DFT results

## MoSSe (P-6m2), Bi substituting for Mo (next to 6 Se), 1 in 8
DFT (LDA) results
calculated gap between filled and empty levels: 0.000 eV

## tin silicide Sn5Si3 (P-43m, #215), B_Si, 1-in-12 replacement
DFT-PBEsol results
calculated gap between filled and empty levels: 0.000 eV

## SnSiGe2 (P-4m2, #115), neutral Si_i, 32-atom supercell
DFT-PBE results
calculated gap between filled and empty levels: 0.000 eV

## GeSi4 (R3m, #160), neutral V_Si (site 4 of 8), 40-atom supercell
GFN1-xTB (tight binding) results
calculated gap between filled and empty levels: 0.000 eV